First-principles data

SevenNet-0 (machine-learned potential) predicts that tetragonal AlY4N5 (space group I4/mmm) has a C44 of 94.83 GPa, a Hill-averaged Poisson ratio of 0.254, a longitudinal sound velocity vl (polycrystalline) of 7.255 km s⁻¹, a transverse sound velocity vt of the polycrystalline aggregate of 4.164 km s⁻¹ and a Debye temperature from elastic constants of 574.4 K.
LDA predicts that Tl2SbBi (space group P4/mmm) (+1% uniaxial strain along [001]) has a density of states within about 0.2 eV of the Fermi energy of 0.520 states/eV per atom, a ⟨vF⟩ of 6.518 10⁵ m/s, a strain energy of 0.503 meV/atom and a σ_uniaxial (tensile > 0) of 0.271 GPa.